Computed values

alpha-Al2O3 (R-3c), Ta on Al's site, charge +2, no free-carrier scattering, 1e20 defects/cm³, averaged over directions by r²SCAN + T-matrix and Boltzmann transport (remark: this method missed its lab check on dopants that give free carriers; the defect's scattering is probably a little low; may not be converged in the phonon mesh) => lattice thermal conductivity at 200 K 38.0 W/(m K), lattice thermal conductivity at 400 K 19.6 W/(m K), lattice thermal conductivity at 600 K 13.8 W/(m K)
baddeleyite-type hafnium(IV) oxide, aluminum atom occupying a hafnium lattice site, charge state -1, free-carrier scattering neglected, defect concentration 1 × 10²⁰ cm⁻³, directionally averaged by r²SCAN + T-matrix and Boltzmann transport (remark: this method missed its lab check on dopants that give free carriers; the defect's scattering is probably a little low; the host's anharmonic force constants fit less well than usual) => lattice thermal conductivity at 200 K 16.7 W/(m K), lattice thermal conductivity at 400 K 8.50 W/(m K), lattice thermal conductivity at 600 K 5.90 W/(m K)